Computed values

At the r²SCAN with half a core hole level, an O atom (neighbours Ga at 1.95 Å (which has 3 O), Ga at 1.96 Å (5 O), In at 2.06 Å (4 O); 2.37 Å from the defect) at an O vacancy (charge 0; the missing O was bonded to 2 In, 1 Ga and 1 Zn; nearest metals Ga at 1.4 Å, In at 2.0 Å, Zn at 2.5 Å, In at 2.7 Å and Zn at 3.2 Å) in amorphous InGaZnO4 (remark: such values missed their lab check; a learned potential made the glass) shows an O K-edge XAS onset shift vs. the same atom in the defect-free structure of -1.08 eV and an O K-edge NEXAFS centroid shift referenced to the same atom without the defect of -0.05 eV.